At the PET-OMat-S (machine-learned potential) level, tetragonal Mo-Rh-Ni compound MoRhNi2 (No. 123) (remark: without LO-TO splitting) shows a top zone-centre optical mode of 225 1/cm.

According to HSE06+D3, face-centered cubic Ar (+1.6% (111) biaxial strain) has a theoretical VBM–CBM gap of 10.2 eV. In the lab, unstrained Ar (fcc, Fm-3m) shows a band gap of 14.19 eV.

According to PBEsol, orthorhombic Sc-Ta-Co compound Sc2TaCo (No. 44) (+2% (010) biaxial strain) has a near-Fermi-level density of states (DOS, window half-width ≈ 0.2 eV) of 0.939 states/eV per atom, an avg. Fermi velocity vF of 2.561 10⁵ m/s, a strain-induced change in total energy of 9.585 meV/atom and an avg. in-plane stress (+ = tension) of 4.178 GPa.

At the r2SCAN level, tetragonal In-Ga compound InGa2 (No. 139) shows a lattice constant a of 3.382 Å, a lattice parameter c of 10.97 Å, a density of 6.725 g/cm^3 and an average nearest-neighbour interatomic distance of 2.916 Å.